DFT results

| compound | method | remark | density [g/cm³] | Young's modulus [GPa] | mean coordination of the cations | mean bond length [Å] | formation energy [eV/atom] |
|---|---|---|---|---|---|---|---|
| amorphous Hf59Sc17Zr15Si9 oxide | r2SCAN+rVV10 | a learned potential made the glass | 7.339 | 138 | 6.04 | 2.076 | -3.66 |